Computed values

| crystal | space group | case | functional | remark | result |
|---|---|---|---|---|---|
| RbK2ReO4 | I-4 | -1.6% biaxial strain in the (001) plane | LC-ωPBE | - | volume 19 Å³/atom |
| ZnGeO₃ (zinc metagermanate) | No. 15 | - | rMS-RPBEl | doubtful: it includes the strain energy of another functional's geometry | formation energy -1.4 eV/atom |